DFT results

optB88-vdW//rev-vdW-DF2 run on Rh(CH2CHCH2)3* + O* → Rh(CH2CHCH2)2* + CH2CHCH2O* on Rh(111) (10.2 O/nm² precoverage), simulation cell of 1.57 nm² in the surface plane (remark: the same calculation in rev-vdW-DF2 missed its lab check on clean surfaces' barriers; only an estimate, as no saddle converged) finished: barrier height from the separately adsorbed reactants = 0.96 eV
r2SCAN run on calcium nickel boride CaNi4B (P6/mmm, No. 191), r2SCAN-relaxed structure finished: G/A (ballistic) across (0001) = 0.390 ×10¹⁵ S/m², G/A (ballistic) across (10-10) = 0.425 ×10¹⁵ S/m², G/A (ballistic) across (11-20) = 0.421 ×10¹⁵ S/m², G/A (ballistic) across (10-11) = 0.450 ×10¹⁵ S/m²
optB88-vdW//r2SCAN+rVV10 run on a-Si3N4 with 4.3 NH2/nm² and 4.3 NH/nm², reaction [C6H4N3]* + MoO2Cl2 → Cl* + [C6H4N3]MoO2Cl at a full inhibitor layer of benzotriazole (bound by benzotriazole + NH2* → C6H4N3* + NH3; 3.4 per nm²), less one molecule per cell,, lateral cell area: 1.16 nm² (remark: not checked against measurements; its edge-sharing tetrahedra may be unusually reactive; one patch of a glass that a learned potential made; the slab has a lower form) finished: reaction energy from the separated reactants to the adsorbed products = -0.38 eV, overall energy change of reaction from isolated reactants to isolated products = 0.63 eV
r2SCAN+rVV10 run on Si(100)-(2×1) with the dangling bond of each dimer atom saturated by H, band of the bend of SiH bonded to three Si (mixed with the symmetric Si-C stretch of CH3 bonded to Si; 3 modes per cell) at the reacting site after the step Si-H* + SiMe3Cl → Si-SiMe3* + HCl, lateral cell size 1.2 nm² (remark: the product may have lower forms) finished: intensity-weighted ⟨ν̃_harm⟩ = 612 cm-1, harmonic wavenumber with deuterium substituted for hydrogen = 467 cm-1
r2SCAN+rVV10 run on isolated Co adatom on single-layer MoTe2 (remark: this method missed its lab check on metal adatoms; one such structure, met by chance) finished: Ead from the free atom, after surface incorporation or rearrangement = -3.435 eV
harmonic transition-state theory on r2SCAN+rVV10//rev-vdW-DF2 run on reaction MoH2Cp2* + H* → MoH2(Cp)* + CpH* on Mo(110) precovered with 11.4 H per nm², simulation cell of 1.75 nm² in the surface plane (remark: the same calculation in rev-vdW-DF2 missed its lab check on clean surfaces' barriers; an adsorbed state may be short-lived; the barrier may be far too high, as the path may not begin at the reactant's lowest pose; the barrier may be too low, as DFT didn't follow the whole path; DFT didn't follow the whole path; may be too fast, as any rise to the separated fragments isn't counted) finished: log10 of the site-normalized forward rate constant in s⁻¹ at unit coverages, 200 °C = -7.4, log10 of the site-normalized forward rate constant in s⁻¹ at unit coverages, 300 °C = -3.8, log10 of the site-normalized forward rate constant in s⁻¹ at unit coverages, 400 °C = -1.2
PBEsol ΔSCF on r2SCAN+rVV10 geometries run on gaseous isopropoxodimethylaluminium (AlMe2(OiPr)), Al atom (bonded to O and 2 C), isolated molecule (remark: its lab check passed, but lacked some of these elements; its calibration, in a metal, may not carry over) finished: Al 2p3/2 core ionization energy (vacuum-level reference, calibrated using one measured peak) = 79.37 eV
rev-vdW-DF2 run on the sublimation Ga2(mmp)2Cl4(s) → Ga2(mmp)2Cl4(g), molecular crystal, space group P21/c, 2 formula units per primitive cell (remark: this method missed its lab check on differences between like compounds; this functional's sublimation energies depend on the pseudopotentials) finished: static-lattice sublimation energy = 144.0 kJ/mol, ΔH_subl at T = 298 K = 139.0 kJ/mol, E(unrelaxed isolated molecule) − E(crystal per molecule) = 147.1 kJ/mol, conformational energy change from the in-crystal to the relaxed gas-phase geometry = -3.1 kJ/mol